## CaLaPdAg [F-43m]
r²SCAN results
minimum Ca–Ag interatomic distance: 3.18 Å
minimum Ca–Pd interatomic distance: 3.18 Å
minimum La–Pd interatomic distance: 3.18 Å

## Sr3SeF3 [R-3]
r²SCAN results
minimum Sr–F interatomic distance: 2.48 Å
minimum Sr–Se interatomic distance: 3.07 Å

## C22H40N4 [P-1]
r2SCAN+rVV10 results
minimum H–N interatomic distance: 1.01 Å
minimum C–H interatomic distance: 1.08 Å
minimum C–N interatomic distance: 1.30 Å

## WMnPt4 [P4/mmm]
r²SCAN results
minimum Mn–Pt interatomic distance: 2.69 Å
minimum W–Pt interatomic distance: 2.74 Å

## BaSiB2Se6 [P1]
r²SCAN results
minimum B–Se interatomic distance: 2.04 Å
minimum Si–Se interatomic distance: 2.26 Å
minimum Ba–Se interatomic distance: 3.44 Å

## ScNi2Al2 [P4/nmm]
r²SCAN results
minimum Ni–Al interatomic distance: 2.33 Å
minimum Sc–Ni interatomic distance: 2.87 Å

## Cs2USBr5 [I4mm]
r2SCAN+U results
minimum U–S interatomic distance: 2.38 Å
minimum U–Br interatomic distance: 2.77 Å
minimum Cs–Br interatomic distance: 3.91 Å

## RbAgNpTe3 [Cmcm]
r2SCAN+rVV10 results
minimum Ag–Te interatomic distance: 2.77 Å
minimum Np–Te interatomic distance: 3.07 Å
minimum Rb–Te interatomic distance: 3.65 Å

## KSbSeS [C2]
r2SCAN+rVV10 results
minimum Sb–S interatomic distance: 2.44 Å
minimum Sb–Se interatomic distance: 2.58 Å
minimum K–Se interatomic distance: 3.20 Å
minimum K–S interatomic distance: 3.21 Å

## SrPtBi [P-6m2]
r2SCAN+rVV10 results
minimum Pt–Bi interatomic distance: 2.71 Å
minimum Sr–Bi interatomic distance: 3.47 Å

## CsAgCo2Cl8 [P1]
r2SCAN+U+rVV10 results
minimum Co–Cl interatomic distance: 2.18 Å
minimum Ag–Cl interatomic distance: 2.62 Å
minimum Cs–Cl interatomic distance: 3.62 Å

## La2CuZn [P4/mmm]
r²SCAN results
minimum La–Cu interatomic distance: 3.21 Å
minimum La–Zn interatomic distance: 3.21 Å

## Mg2Ag5Zn2 [P-6m2]
r²SCAN results
minimum Ag–Zn interatomic distance: 2.63 Å
minimum Mg–Ag interatomic distance: 2.63 Å

## Cs6Au3H2Br [C2/m]
r2SCAN+rVV10 results
minimum Cs–H interatomic distance: 3.17 Å
minimum Cs–Au interatomic distance: 3.46 Å
minimum Cs–Br interatomic distance: 3.50 Å

## Mg2TiRh4Sn [P4/mmm]
r²SCAN results
minimum Mg–Rh interatomic distance: 2.66 Å
minimum Ti–Rh interatomic distance: 2.66 Å
minimum Rh–Sn interatomic distance: 2.72 Å

## Ag3Cu4F12 [I4/mmm]
r²SCAN results
minimum Cu–F interatomic distance: 1.90 Å
minimum Ag–F interatomic distance: 2.48 Å